1. ScVO2(SeO3)2 (space group P21/c): r2SCAN nearest neighbours (V–O) 1.64 Å, nearest neighbours (Se–O) 1.67 Å, nearest neighbours (Sc–O) 2.00 Å
2. zirconium disilicide (ZrSi2) (space group Fddd): r2SCAN nearest neighbours (Si–Si) 2.62 Å, nearest neighbours (Zr–Si) 2.71 Å
3. neodymium scandium silicide (NdScSi) (space group I4/mmm): r2SCAN nearest neighbours (Sc–Si) 2.89 Å, nearest neighbours (Nd–Si) 3.17 Å
4. Ni12Ga3Ge (space group P4/mmm): r2SCAN nearest neighbours (Ni–Ga) 2.50 Å, nearest neighbours (Ni–Ge) 2.50 Å, nearest neighbours (Ni–Ni) 2.50 Å
5. C4H6N6O5 (space group P21): r2SCAN+rVV10 nearest neighbours (H–N) 1.03 Å, nearest neighbours (C–H) 1.08 Å, nearest neighbours (C–O) 1.22 Å, nearest neighbours (O–N) 1.22 Å, nearest neighbours (C–N) 1.30 Å, nearest neighbours (N–N) 1.34 Å
6. silver vanadium oxide (AgV3O8) (space group P21/m): r2SCAN nearest neighbours (V–O) 1.60 Å, nearest neighbours (Ag–O) 2.34 Å
7. scandium platinum indium silicide (Sc2Pt4InSi) (space group Amm2): r2SCAN nearest neighbours (Pt–Si) 2.50 Å, nearest neighbours (Pt–In) 2.66 Å, nearest neighbours (Sc–Pt) 2.83 Å
8. ordered YSb0.5As0.5 (space group R-3m): r2SCAN+rVV10 nearest neighbours (Y–As) 2.93 Å, nearest neighbours (Y–Sb) 3.07 Å
9. ruthenium aluminum phosphide (Ru2AlP) (space group P4/mmm): r2SCAN nearest neighbours (Ru–P) 2.50 Å, nearest neighbours (Ru–Al) 2.60 Å
10. ScAgGe (space group P-6m2): r2SCAN nearest neighbours (Ag–Ge) 2.59 Å, nearest neighbours (Sc–Ge) 2.87 Å, nearest neighbours (Sc–Ag) 2.88 Å
11. Tl2AcReO6 (space group C2/m): r2SCAN nearest neighbours (Re–O) 1.87 Å, nearest neighbours (Ac–O) 2.49 Å, nearest neighbours (Tl–O) 2.80 Å
12. palladium bismuth antimonide (Pd2BiSb) (space group Pbcm): r2SCAN nearest neighbours (Pd–Sb) 2.72 Å, nearest neighbours (Pd–Bi) 2.85 Å
13. Mg2Pt intermetallic (space group I4/mcm): r2SCAN nearest neighbours (Mg–Pt) 2.71 Å
14. LiTl2Os3O12 (space group R-3m): r2SCAN nearest neighbours (Os–O) 1.76 Å, nearest neighbours (Li–O) 1.99 Å, nearest neighbours (Tl–O) 2.93 Å
15. potassium cadmium cobalt chloride (KCdCoCl5) (space group C2/c): r2SCAN+U+rVV10 nearest neighbours (Co–Cl) 2.27 Å, nearest neighbours (Cd–Cl) 2.50 Å, nearest neighbours (K–Cl) 3.06 Å
16. Ca5Mg2Zn2Ga intermetallic (space group P4/mbm): r2SCAN nearest neighbours (Ca–Zn) 2.98 Å, nearest neighbours (Mg–Zn) 3.00 Å, nearest neighbours (Ca–Ga) 3.12 Å
17. C22H30FeO4 (space group P-1): r2SCAN+rVV10 nearest neighbours (H–C) 1.08 Å, nearest neighbours (C–O) 1.21 Å, nearest neighbours (C–C) 1.42 Å, nearest neighbours (Fe–C) 2.03 Å
18. thallium copper zirconium sulfide (Tl2Cu2Zr3S8) (space group C2/m): r2SCAN nearest neighbours (Cu–S) 2.28 Å, nearest neighbours (Zr–S) 2.56 Å, nearest neighbours (Tl–S) 3.21 Å
19. Br5Cs2GeLi (space group Cmc21): r2SCAN+rVV10 nearest neighbours (Li–Br) 2.44 Å, nearest neighbours (Ge–Br) 2.58 Å, nearest neighbours (Cs–Br) 3.47 Å
20. alpha-zirconium nitride chloride: r2SCAN+rVV10 nearest neighbours (Zr–N) 2.14 Å, nearest neighbours (Zr–Cl) 2.61 Å
21. B2Br8RbTl (space group R-3): r2SCAN+rVV10 nearest neighbours (B–Br) 2.00 Å, nearest neighbours (Tl–Br) 3.42 Å, nearest neighbours (Rb–Br) 3.50 Å
22. GdFe2B2 (space group I4/mmm): r2SCAN nearest neighbours (Fe–B) 2.06 Å, nearest neighbours (Gd–B) 2.84 Å
23. silver tin fluoride (AgSnF6) (space group P-1): r2SCAN nearest neighbours (Sn–F) 1.93 Å, nearest neighbours (Ag–F) 2.11 Å
24. ScAg2Al intermetallic (space group Fm-3m): r2SCAN nearest neighbours (Ag–Al) 2.84 Å, nearest neighbours (Sc–Ag) 2.84 Å